Calculated properties

crystal & space group & system & method & remark & result \\
\hline
aqueous-phase reaction in which the HO$_{2}$⁻ anion oxidizes the Si-H bond of a SiH(SiH$_{3}$)$_{2}$-H cluster used to model silicon & - & 6 additional explicit water molecules, 1 M etchant, stepwise oxidation & ωB97M-V/C-PCM//B3LYP-D4 & this method missed its lab check & relative Gibbs energy of the pre-reactive complex (25 °C, separated reactants as zero) 28.0 kJ/mol; ΔG‡(TS1) vs. separated reactants (Si–O formation, 25 °C) 31.6 kJ/mol; ΔG$_{IM}$ relative to the sum of the isolated reactants (adduct intermediate, T = 25 °C) 18.3 kJ/mol; relative Gibbs energy of TS2 at 25 °C (forming H–O, breaking Si–H and O–O, separated reactants = 0) 84.3 kJ/mol; product-complex free energy at 25 °C, referenced to the free reactants -410.0 kJ/mol \\
NiSi$_{2}$ & Fm$\bar{3}$m & Cu atom occupying a Ni lattice site (CuNi), element-rich limits at μ$_{i}$ = μ$_{i}$(pure element) or where a vacancy formation energy reaches zero, other compounds neglected & DFT (r2SCAN) & not checked against measurements & Cu impurity formation energy in the Ni-rich limit, referenced to bulk Cu 1.32 eV; Cu impurity formation energy in the Si-rich limit, referenced to bulk Cu 0.99 eV \\
Ti:HfO$_{2}$ in the antipolar Pbca phase, 6.25 cation% Ti & - & film constrained in plane to the (001) net of the polar phase, biaxially strained by +2%, own lowest-energy orientation, alloy modeled by one Hf$_{30}$Ti$_{2}$O$_{64}$ SQS & r2SCAN+rVV10 & not checked against measurements & calculated band-gap energy (counting any defect levels) 3.35 eV \\
α-cristobalite SiO$_{2}$(101) surface with 4.9 single silanol groups per nm² & - & surface O atom (bonded to H and Si, and to Co of the adsorbate; level with the adsorbate-free surface's top heavy atom) beside the adsorbed product of the step O-Co(C5H5)* + H2O2 → O-Co(OOH)* + CpH (earlier: CoCp2 binds at O-H and loses Cp as CpH), at a coverage of 0.61/nm² & r2SCAN on r2SCAN+rVV10 geometries & the product may have lower forms & Q$_{Bader}$ of O (ground state) -1.46 e; final-state partial charge on O from Bader analysis, including the charge of the core hole -0.89 e \\